| Compound | System | Theory | Remark | Result |
|---|---|---|---|---|
| splitting of surface-bound CH₃O into surface-bound HCHO and one hydrogen adatom on the nickel/silicon-terminated (010) face of NiSi (b the shortest axis, c the longest) | - | rev-vdW-DF2 | not checked against measurements | ΔE_rxn (species adsorbed separately) -0.31 eV |
| the reaction COOH* → CO* + OH* on Si-terminated C49-TiSi2(021) (axes a < c < b) | - | RPBE//rev-vdW-DF2 | not checked against measurements | ΔE_rxn (species adsorbed separately) -0.74 eV |
| HfSiO₄ glass | reaction Hf-O + NH3 → Hf-NH2 + H-O of one molecule with one Hf-O bond, one typical site: 2.11 Å bond, attacked Hf with 6 O neighbors, leaving O with 1 Si and 2 Hf neighbors, angles to the bond 92° and 135° | r²SCAN on r²SCAN+rVV10 geometries | the same calculation in r2SCAN+rVV10 missed its lab check on reaction energies; a learned potential made the glass; other bonds change too; the search is unsure in glasses with a metal; the attacked bond doesn't fully break | ΔrE relative to the infinitely separated molecule and glass, negative if exoergic 1.61 eV |
| TiO₂ (rutile, P4₂/mnm, clean (110) surface) | etch step *OH + *OH → *O + H2O(g) (H2O forming from OH and a neighbouring OH; once the site has reacted with 2 HBr), cell area 1.15 nm² | ωB97M-V//r²SCAN+rVV10 | not checked against measurements; other bonds change too; sensitive to the slab's thickness; the initial surface may have a lower form | E_rxn to the separated products, best site found 1.71 eV |
| CH₂CHCCH* → CH₂CHCC* + H* on Mo(110) | - | RPBE//rev-vdW-DF2 | not checked against measurements | ΔE_rxn (species adsorbed separately) 0.04 eV |
| dissociation of Ta(NH)Br* into TaNBr* and H* on N-terminated ε-TaN(101̄1) | - | RPBE//rev-vdW-DF2 | this method puts whole depositions too far uphill | ΔE_rxn (species adsorbed separately) -0.51 eV |
| amorphous HfO₂ with 6.7 OH/nm² | reaction O-[C3H9Si]* + Hf(NMe2)4 → O-Hf(NMe2)3* + [C3H9Si]NMe2 (Hf(NMe2)4 = tetrakis(dimethylamido)hafnium) at a full inhibitor layer of hexamethyldisilazane (bound by SiMe3(NHSiMe3) + H* → SiC3H9* + SiC3H11N; 2.5 per nm²), supercell area of 1.19 nm² | rev-vdW-DF2//r²SCAN+rVV10 | not checked against measurements; one patch of a glass that a learned potential made; other bonds change too | reaction energy to the adsorbed products, relative to the separated reactants -0.09 eV; ΔEr for non-interacting reactants going to non-interacting products -0.12 eV |
| reaction cyclo[C(CH3)CH2CH2CHCH]* → MeCpH* + H* on Sc/Si-terminated ScSi(010) (axes c < a < b) | MeCpH: 1-methylcyclopentadiene | rev-vdW-DF2 | not checked against measurements; the program warned about an electronic state | ΔE_rxn (species adsorbed separately) 0.05 eV |
| the reaction AlH(N(CH3)2)* → AlH* + N(CH3)2* on Al/Rh-terminated RhAl(110) | - | RPBE//rev-vdW-DF2 | this method puts whole depositions too far uphill | ΔE_rxn (species adsorbed separately) 1.23 eV |
| the reaction cyclo[C(C(CH2)(CH3))CH(O)CHC(CH2)CHCH]* + O* → cyclo[C(C(CH2)2)CH(O)CHC(CH2)CHCH]* + OH* on Ru(0001) | - | r²SCAN+rVV10//rev-vdW-DF2 | not checked against measurements | ΔE_rxn (species adsorbed separately) 0.10 eV |
| the reaction SiCH3* → CH3* + Si* on Si-terminated Mo3Si(110) | - | optB88-vdW//rev-vdW-DF2 | not checked against measurements | ΔE_rxn (species adsorbed separately) 0.17 eV |
| reaction chain-C6* → CCCCC* + C* on Si-terminated IrSi(011) (axes b < a < c) | chain-C6: a chain of bare carbon atoms | optB88-vdW//rev-vdW-DF2 | not checked against measurements | ΔE_rxn (species adsorbed separately) 1.42 eV |
| clean Ge(001)-(2×1) surface | reaction SiCl2(g) → SiCl2* (addition to dangling bonds; the Si atom bridges the two sites) at the two atoms of one dimer (bare Ge and bare Ge), surface supercell of 2.56 nm² | rev-vdW-DF2//r²SCAN+rVV10 | not checked against measurements | reaction energy ΔE, separated reactants → product -1.69 eV |
| the reaction MoO2(NH3)Cl* → MoO2(NH2)Cl* + H* on Mo/N-terminated β-Mo2N(001) | - | rev-vdW-DF2 | this method puts whole depositions too far uphill | ΔE_rxn (species adsorbed separately) -1.11 eV |
| reaction Al(CH3)3Cl* + Cu* → Al(CH3)2Cl* + Cu(CH3)* on Cu(111) | - | r²SCAN+rVV10//rev-vdW-DF2 | this method puts whole depositions too far uphill | ΔE_rxn (species adsorbed separately) -0.55 eV |
| C₂H₆(ads) → 2 CH₃(ads) on Rh(211) | - | RPBE//rev-vdW-DF2 | not checked against measurements | ΔE_rxn (species adsorbed separately) -0.02 eV |
| the reaction MoH* → Mo* + H* on Si-terminated hexagonal MoSi2(10-11) | - | r²SCAN+rVV10//rev-vdW-DF2 | this method puts whole depositions too far uphill | ΔE_rxn (species adsorbed separately) -0.08 eV |
| 4H-SiC(112̄0) with H on all other sites | reaction Cl* + H* → HCl(g) (recombinative desorption) at two bonded surface atoms (Si-Cl and C-H), surface supercell of 1.07 nm² | ωB97M-V//r²SCAN+rVV10 | not checked against measurements | reaction energy with products at infinite separation 4.15 eV |
| CH₂CH* → CH₂C* + H* on W(110) | - | optB88-vdW//rev-vdW-DF2 | not checked against measurements | ΔE_rxn (species adsorbed separately) -0.19 eV |
| Cu₂O(100) surface bearing 5.6 bridging OH groups per nm², representing the native oxide of copper | reaction OH* + H2 → H* + H2O, supercell area of 1.43 nm² | optB88-vdW//r²SCAN+rVV10 | not checked against measurements | ΔEr for non-interacting reactants going to non-interacting products 0.18 eV |
| clean AlN(0001) with N adatoms | reaction 2 N (adatoms) → N2(g) (desorption of a group V dimer) at two adatoms in neighbouring hollows (bare N and bare N), not counting the cost of moving one adatom there from the 2×2 pattern, 1.00 nm² cell | r²SCAN+rVV10 | not checked against measurements | reaction energy with products at infinite separation 3.43 eV |
| hydroxylated m-ZrO₂(1̄11) surface (4.5 bridging OH/nm²) | reaction [C4H8O]H* + HfCl4 → [C4H8O]HfCl3* + HCl at a full inhibitor layer of butanal (bound by butanal + H* → C4H9O*; 3.0 per nm²), less one molecule per cell,, supercell area of 1.33 nm² | optB88-vdW//r²SCAN+rVV10 | not checked against measurements | ΔEr for non-interacting reactants going to non-interacting products -0.59 eV |
| amorphous Ta2O5 with 4.7 OH per nm² | reaction O-H* + MoO2Cl2 → O-MoOCl2(OH)* at a full inhibitor layer of butylphosphonic acid (bound by BuPO3H2 + OH* → PC4H10O3* + H2O; 4.7 per nm²), less one molecule per cell,, 1.27 nm² cell | HSE06-D3(BJ)//r²SCAN+rVV10 | not checked against measurements; a surface atom is drawn up, over an unknown barrier; one patch of a glass that a learned potential made; the reference layer relaxed to a lower form; the slab has a lower form | reaction energy to the adsorbed products, relative to the separated reactants -0.14 eV |
| amorphous SiO₂ with 4.1 OH/nm² | reaction [C2H3O2]* + Ru(C6H6)(chd) → [C2H3O2]Ru(C6H6)* + chd (Ru(C6H6)(chd) = (benzene)(1,3-cyclohexadiene)ruthenium) at a full inhibitor layer of acetic acid (bound by AcOH + OH* → C2H3O2* + H2O; 3.4 per nm²), supercell area of 1.45 nm² | optB88-vdW//r²SCAN+rVV10 | not checked against measurements; one patch of a glass that a learned potential made; the slab has a lower form | ΔEr for non-interacting reactants going to non-interacting products 2.31 eV |